Calculated properties

r2SCAN ΔSCF on r2SCAN+rVV10 geometries gives a surface W atom (bonded to O and 10 W, and to Cl of the adsorbate; 1.2 Å below the adsorbate-free surface's top heavy atom; one of 2 alike) beside reacted SiMe3Cl (split into C3H9Si (on O) and Cl (on W)) on W(110), with half a layer of O in threefold hollows (2×1) (coverage 0.88 per nm²) (remark: its lab check passed, but had no case like this; other products may be lower) a core-level W 4f7/2 binding energy (from the Fermi level, calibrated to one measured line) of 31.56 eV, a core-level W 4f7/2 binding-energy shift (relative to the substrate's own line) of 0.17 eV, an initial-state part of the W 4f7/2 shift (relative to the substrate's own line) of 0.34 eV and a final-state (screening) part of the W 4f7/2 shift (relative to the substrate's own line) of -0.17 eV.
PBEsol ΔSCF on r2SCAN+rVV10 geometries gives a W atom (in C5O5W; bonded to 5 C, and to 2 Pt of the surface) of the adsorbed product of the step W(CO)6 → W(CO)5* + CO* on adsorbate-free Pt(111) (coverage 0.94 per nm²) (remark: its lab check passed, but had no case like this; the program warned about the relaxation's electronic state; its calibration, in a metal, may not carry over; the product may have lower forms; less sure for a transition metal in a compound) a core-level W 4f7/2 binding energy (from the Fermi level, calibrated to one measured line) of 31.07 eV.